With r2SCAN+rVV10 shifted to the HSE06 gap, we obtain for As2S5 in C2/c, #15 a static refractive index n(0) of 2.66, an electronic contribution to the dielectric constant of 7.06, an index of refraction at 589 nm of 3.03, an optical birefringence (λ → ∞) of 0.690, a double refraction for 589 nm light of 1.068 and an energy at which direct absorption first reaches 1 per micrometre of 2.30 eV. Experimentally, As2S5 (amorphous) has a refractive index of 2.2 (at 633 nm).
With DFT-r2SCAN, we obtain for Ba2CuAu3Sn4 in P-4m2, #115 a Cu quadrupolar coupling magnitude of 5.99 MHz and a highest nuclear quadrupole resonance frequency of copper of 2.99 MHz.
With DFT-r2SCAN, we obtain for Sn-119 Mossbauer data on Zr6IrSn2 in P-62m, #189 a δ_IS (Sn, rel. to CaSnO3 or SnO2) of 1.71 mm/s, a QS(Sn) of -1.22 mm/s, a principal EFG component V_zz at the Sn site of 14.7 ×10²¹ V/m² and a Sn quadrupolar asymmetry parameter η_Q of 0.00.
With DFT-r2SCAN, we obtain for YGe3 in Cmcm, #63 a resistivity–mean free path product along the worst axis of 41.3 ×10⁻¹⁶ Ω m².
With DFT-r2SCAN, we obtain for VFe4Pt5 in P4/mmm, #123 an avg. Bader charge (V) of 1.17 e, an avg. Bader charge (Fe) of 0.75 e and an avg. Bader charge (Pt) of -0.84 e.
Calculations on RaMg2S3 in Immm, #71 with DFT-r2SCAN yield an atomic volume of 24 Å^3/atom.
With r2SCAN+U, we obtain for ZnCrSiO5 in P-1 a net magnetic moment μ of 0.2 μB per atom.
With DFT-r2SCAN, we obtain for UAu2 in P6/mmm, #191 an unscreened Drude plasma energy of 2.86 eV, a lowest bulk plasmon energy of 13.41 eV, a localised surface plasmon Q factor (−ε_1/ε_2) for 633 nm light of 0.04, a solar energy absorption of an opaque layer of 41 %, a T_vis of a 10 nm film of 22 % and an average interband ε₂ between 800 and 2500 nm of 48.
With r2SCAN+U+rVV10, we obtain for kambaldaite (NaNi4(CO3)3(OH)3·3H2O) a principal EFG component V_zz at the Na site of -0.47 ×10²¹ V/m², a Na quadrupolar asymmetry parameter η_Q of 0.00, a Na quadrupolar coupling magnitude of 1.19 MHz, a highest nuclear quadrupole resonance frequency of sodium of 0.595 MHz, a principal EFG component V_zz at the C site of 2.79 ×10²¹ V/m² and a C quadrupolar asymmetry parameter η_Q of 0.18.
With r2SCAN+rVV10, we obtain for CsSb2S4 in P-1 a C24 of 4.1 GPa, a C25 of 2.1 GPa, a C26 of -2.3 GPa, a C34 of -8.1 GPa, a C35 of 7.5 GPa and a C36 of 1.1 GPa.
With r2SCAN+rVV10, we obtain for AgHg2InS4 in Cm, #8 an absorption cross section per particle volume (C_abs/V) for a small sphere immersed in water, 400 to 700 nm of 5.6 μm²/μm³ and an absorption cross section per particle volume (C_abs/V) for a small sphere immersed in water, 700 to 1350 nm of 2.4 μm²/μm³.
Calculations on Rh3PdSn4 in Pm with DFT-r2SCAN yield a colour parameter L* of 78, a colour parameter a* of 0.00, a yellowness (b*) of 6 and a CIELAB chroma of 6.
Calculations on Heusler Au2ZrIn in Fm-3m, #225 with DFT-r2SCAN yield an absorptive part of the interband relative permittivity at 3 eV of 12 and an absorptive part of the interband relative permittivity at 5 eV of 9.6.
With DFT-r2SCAN, we obtain for Tl3ThF7 in Cm, #8 a mean atoms-in-molecules (AIM) basin volume for Tl of 30.7 Å³, a mean atoms-in-molecules (AIM) basin volume for Th of 18.0 Å³ and a mean atoms-in-molecules (AIM) basin volume for F of 16.3 Å³.
Calculations on CaAuInAl in C2/m with DFT-r2SCAN yield a 5d orbital population per Au atom (occupied states) of 9.6, an occupied Au 5d band centre relative to E_F of -5.44 eV, a 5s orbital population per In atom (occupied states) of 1.3, an occupied In 5s band centre relative to E_F of -5.81 eV, a 5p orbital population per In atom (occupied states) of 2.5 and an occupied In 5p band centre relative to E_F of -2.91 eV.
Calculations on Ba3AlS4Cl in Pnma with r2SCAN+rVV10 yield an effective mass of electrons of 0.89 m₀.
With r2SCAN+rVV10, we obtain for Tl2BaPaCl8 in Pmmm, #47 a hull distance of 53 meV per atom, a cohesive energy of the solid of 4.11 eV atom⁻¹, a density of 4.82 g/cc and a formation energy with SOC of -2.055 eV atom⁻¹.
With r2SCAN+U, we obtain for NaLa2WO6 in P21/c, #14 a heat of formation of -3.0 eV atom⁻¹.
With r2SCAN + SOC, we obtain for TlPbI3 in Cmcm, #63 a r2SCAN gap with SOC of 1.67 eV. Experiment gives it a band gap of 2.3 eV (indirect).
With DFT-r2SCAN, we obtain for Hf2Ni2Sn in P42/mnm, #136 an atomic volume of 17 Å^3/atom.
Calculations on Y4N2S3 in Pnnm, #58 with r2SCAN shifted to the HSE06 gap yield an a-axis refractive index at 589 nm of 2.55, a refractive index along the b axis at 589 nm of 2.65 and a c-axis refractive index at 589 nm of 2.59.
Calculations on Ca2Rh5Ga2Ge in P4/mbm, #127 with DFT-r2SCAN yield a nearest-neighbour bond length d(Rh–Ga) of 2.45 Å, a nearest-neighbour bond length d(Rh–Ge) of 2.60 Å and a nearest-neighbour bond length d(Ca–Ga) of 2.85 Å.
Calculations on V6CrNi in Cmmm, #65 with DFT-r2SCAN yield a 3d orbital population per V atom (occupied states) of 4.0, an occupied V 3d band centre relative to E_F of -1.61 eV, a 3d orbital population per Cr atom (occupied states) of 5.3, an occupied Cr 3d band centre relative to E_F of -1.65 eV, a 3d orbital population per Ni atom (occupied states) of 8.7 and an occupied Ni 3d band centre relative to E_F of -2.78 eV.
Calculations on Bi3SeBr7 in P3m1, #156 with r2SCAN+rVV10 yield a hull distance of 6 meV per atom, a cohesive energy of the solid of 2.64 eV atom⁻¹, a density of 5.64 g/cc and a formation energy with SOC of -0.665 eV atom⁻¹.